Crystal & Symmetry & Case & Theory & Remark & Energy to form one repeat length of step edge [meV] & Step formation energy β per unit length [meV/Å] \\
\hline
cobalt & Fm$\bar{3}$m & densely packed, square-faceted A step on the (111) facet, obtained from the unreconstructed stepped (335) surface with single-layer steps and 7.8 Å terraces & r²SCAN+rVV10 on rescaled PBEsol geometries & this method missed its lab check & 423 & 170.8 \\